Calculated properties

[a mean-field microkinetic model on RPBE//rev-vdW-DF2 (worse than guessing on published processes)] thermal ALD of Rh on Rh(211) from RhCp(CO)2, then O3, doses: 10 Pa for 2 s then 100 Pa for 10 s, with 5 s purges (remark: this model missed its lab check; every site acts as a step edge in the model; the precursor already loosens a ligand as it lands; the model has no sink for the precursor's carbon, so any that stays limits growth; crowding rests on a rough rule; saturation is unsure, as dense layers rebuild the surface; no growth of Rh, with solid RhO2 favoured; that may be false, as this functional puts deposition too far uphill; not yet steady): net areal density of Rh atoms added per cycle at 100 °C = 0.012 atoms/nm²